Calculated properties

Formula  System  Method  Cu–B interatomic distance (4 closest B neighbours) [angstrom]  Longitudinal force constant Φ$_L$(Cu–B) for the 4 B atoms nearest to Cu [eV/Å²]  Cu–As interatomic distance (6 closest As neighbours) [angstrom]  Longitudinal force constant Φ$_L$(Cu–As) for the 6 As atoms nearest to Cu [eV/Å²]
zinc blende boron arsenide  interstitial Cu atom, q = +1  PBEsol  2.13  4.1  2.48  3.7